Calculated properties

[ωB97M-V with measured sublimation enthalpies] reaction Rh(acac)3(g) + 18 HCOOH(g) → Rh(s) + 33 CO(g) + 39/2 H2(g) + 9 H2O(g), acac: acetylacetonate (remark: this method missed its lab check): heat of reaction at 298 K (ΔH) = 23.04 eV
[ωB97M-V with measured sublimation enthalpies] reaction Mo((CH3)3CN)2Cl2(g) + 8 O2(g) → Mo(s) + 8 CO(g) + N2(g) + 2 HCl(g) + 8 H2O(g) (remark: this method missed its lab check): heat of reaction at 298 K (ΔH) = -27.15 eV
[CCSD(T) with measured sublimation enthalpies] the reaction Ru(Me-amd)2(CO)2(g) + 3 HCHO(g) → Ru(s) + 2 C2H4(g) + 4 HCN(g) + 5 CO(g) + 6 H2(g), Me-amd: N,N'-dimethylacetamidinate: heat of reaction at 298 K (ΔH) = 6.87 eV
[ωB97M(2) with measured sublimation enthalpies] the reaction Ir(CH2CHCH2)3(g) + 21/2 O2(g) → Ir(s) + 9 CO2(g) + 9/2 H2(g) + 3 H2O(g) (remark: the same calculation in ωB97M-V missed its lab check): heat of reaction at 298 K (ΔH) = -45.21 eV